Compound; Space group; Case; Theory; Result
α-HfBaP2O8; -; oxygen-site sulfur (SO) (site 3 of 3), 1 out of 32; HSE06; "calculated widest gap near the Fermi level 5.645 eV; calculated gap between filled and empty levels 5.645 eV"
Zn7CdS6Se2; P3m1; neutral antisite cadmium on the zinc sublattice (CdZn) (site 6 of 7), vs. pure elements, 48 atoms/cell; SevenNet-0+D3(BJ) (machine-learned potential); formation energy 0.52 eV